DFT (LDA) predicts that tantalum niobium vanadium nitride (TaNbVN₃) (P3m1) (+1.5% axial strain in the [0001] direction) has a mean lateral strain ε_lat of -0.272 %.